Calculations on a (001) film of VSiO3 (about 10 Å thick (on the ordered crystal's own axes)) with DFT (r2SCAN) (remark: not the ground state) yield an electron work function of 4.03 eV.

Calculations on Mo2Ta2C3(010) surface (C2/m, No. 12) (4.6 Å thick film) with hybrid DFT (HSE06) yield an electron work function of 4.11 eV.